DFT results

* In2AlPSb2 (space group Cm), gallium at the aluminum position (next to 2 P and 2 Sb), 1/6 substitution: DFT-PBEsol substitution energy 0.2 eV
* AgZn2AlSe4 (space group I-42m), gallium at the aluminum position, 1/5 substitution: DFT-HSE06 substitution energy 0.7 eV
* In2Ga4As5Sb (space group C2), Ge substituting for As (site 1 of 3), 1 in 10: DFT-HSE06 (remark: doubtful: it includes the strain energy of another functional's geometry) substitution energy 1.5 eV
* In2SiO5 (space group P-1), Ga substituting for In (site 4 of 4), 1 in 8: DFT-PBEsol substitution energy -0.6 eV
* Ti3Sn (space group Pm-3m), scandium at the titanium position, 1/24 substitution: DFT-r2SCAN substitution energy 0.0 eV
* ZnN2F2 (space group C2/m), C substituting for N, 1 in 14: PET-OMat-S+D3(BJ) (machine-learned potential) substitution energy 3.3 eV
* Ga2AlAsSb2 (space group Pm), Mg substituting for Ga (site 1 of 4), 1 in 8: r2SCAN+D3(BJ)-ATM substitution energy 0.6 eV
* MoPd7 (space group Fmmm), Zn substituting for Pd (next to 2 Mo and 10 Pd), 1 in 28: MACE-MPA-0 (machine-learned potential) substitution energy -0.7 eV
* Zr5Pb3Se (space group P63/mcm), Te substituting for Se, 1 in 4: DFT-PBEsol substitution energy 1.6 eV
* VNi2Si3 (space group P-4m2), titanium at the vanadium position, 1/4 substitution: DFT-PBEsol substitution energy -1.1 eV
* α-mercury(II) sulfide, palladium at the mercury position, 1/12 substitution: DFT (LDA) (remark: doubtful: it includes the strain energy of another functional's geometry) substitution energy 0.5 eV
* LaAuS2 (space group C2/m), hafnium at the lanthanum position, 1/9 substitution: DFT-HSE06 (remark: doubtful: it includes the strain energy of another functional's geometry) substitution energy 2.8 eV
* RbAuC2 (space group P4/mmm), sodium at the rubidium position, 1/8 substitution: DFT-r2SCAN substitution energy 0.6 eV
* Sc4Rh2CoZn (space group R-3m), titanium at the scandium position (next to 1 Co, 4 Rh, 6 Sc and 3 Zn), 1/16 substitution: optB88-vdW (remark: doubtful: it includes the strain energy of another functional's geometry) substitution energy 0.5 eV
* rock-salt ZrN (space group Fm-3m), Lu substituting for Zr, 1 in 27: DFT-PBEsol substitution energy 0.0 eV
* Sn4SbAs2 (space group I-42m), In substituting for Sb, 1 in 5: r2SCAN+SOC substitution energy -0.3 eV